Simulation summary

[optB88-vdW//rev-vdW-DF2] the reaction Ru(dmbd)(CO)3* → Ru(CH3C(CH)C(CH2)CH3)(CO)3* + H* on Ru(0001) precovered with 5.0 O per nm², 1.59 nm² cell, dmbd: 2,3-dimethylbutadiene (remark: the same calculation in rev-vdW-DF2 missed its lab check on clean surfaces' barriers; it binds differently on the clean surface): ΔETS relative to the clean surface (gas-phase reference for both) = 1.44 eV
[r2SCAN+rVV10//rev-vdW-DF2] reaction Rh(acac)(CO)2* + O* → Rh(CH3C(O)CHC(CH2)O)(CO)2* + OH* on Rh(111) precovered with 5.1 O per nm², 1.57 nm² cell, acac: acetylacetonate (remark: the same calculation in rev-vdW-DF2 missed its lab check on clean surfaces' barriers; the slab's lower magnetic state isn't used; the clean surface's cell may differ in width): ΔETS relative to the clean surface (gas-phase reference for both) = 1.28 eV
[optB88-vdW//rev-vdW-DF2] N2H4* → 2 NH2* on Cp-precovered Mo(110) (1.7 Cp/nm²), lateral cell area: 1.75 nm² (remark: the same calculation in rev-vdW-DF2 missed its lab check on clean surfaces' barriers; the clean surface's cell may differ in width): ΔETS relative to the clean surface (gas-phase reference for both) = 0.25 eV
[optB88-vdW//rev-vdW-DF2] H loss from adsorbed AlH(CH3)2 to give Al(CH3)2* and H* on Al/Sc-terminated Al3Sc(111) with 16.4 atoms/nm² of predeposited Al, lateral cell area: 1.16 nm² (remark: the same calculation in rev-vdW-DF2 missed its lab check on clean surfaces' barriers; the barrier may be too high, as the path starts above the reactants' lowest state; counts from the reactant's rearranged layer; the clean surface was searched harder than the layer): ΔETS relative to the clean surface (gas-phase reference for both) = 0.45 eV
[rev-vdW-DF2] Cl loss from SiH3Cl* to form SiH3* and Cl* on the Si-terminated (112) facet of tetragonal-phase MoSi2 already carrying 16.9 Si adatoms per nm², lateral cell area: 1.24 nm² (remark: this method missed its lab check on clean surfaces' barriers; the layer has a lower arrangement that the search missed; the surface itself rearranges; counts from the reactant's rearranged layer; it binds differently on the clean surface): ΔETS relative to the clean surface (gas-phase reference for both) = 0.26 eV
[rev-vdW-DF2] dissociation of adsorbed BH into adsorbed B and H on Ir(211) with 14.6 preadsorbed F atoms per nm², lateral cell area: 1.09 nm² (remark: this method missed its lab check on clean surfaces' barriers; the layer has a lower arrangement that the search missed; the layer rearranges into a lower form than its reference; the clean surface's value is doubtful; the top lies below the separated reactants or products): ΔETS relative to the clean surface (gas-phase reference for both) = 1.52 eV
[rev-vdW-DF2] reaction Al(CH3)2Cl* → Al(CH3)2* + Cl* on Al-terminated γ-TiAl(110) precovered with 8.8 Cl per nm², lateral cell area: 1.37 nm² (remark: this method missed its lab check on clean surfaces' barriers; the barrier may be far too high, as the path may not begin at the reactant's lowest pose; the surface itself rearranges; counts from the reactant's rearranged layer; the search may have missed a lower arrangement of the layer; may include a further rebuilding of the surface; the layer is metastable; getting through the layer probably has a higher barrier; it binds differently on the clean surface): ΔETS relative to the clean surface (gas-phase reference for both) = 1.87 eV
[optB88-vdW//rev-vdW-DF2] reaction AlH3(N(CH3)3)* → AlH2(N(CH3)3)* + H* on Al-terminated θ-CuAl2(001) precovered with 1.1 dmap per nm², 1.83 nm² cell, dmap: 1-dimethylamino-2-propoxide (remark: the same calculation in rev-vdW-DF2 missed its lab check on clean surfaces' barriers; the surface itself rearranges; the clean surface's cell may differ in width): ΔETS relative to the clean surface (gas-phase reference for both) = -0.11 eV
[r2SCAN+rVV10//rev-vdW-DF2] reaction H2* → 2 H* on Si-terminated CoSi2(111) precovered with 8.1 Cl per nm², lateral cell area: 1.12 nm² (remark: the same calculation in rev-vdW-DF2 missed its lab check on clean surfaces' barriers; the surface itself rearranges; the clean surface was searched harder than the layer; DFT didn't follow the whole path; the clean surface's value is doubtful): ΔETS relative to the clean surface (gas-phase reference for both) = 0.66 eV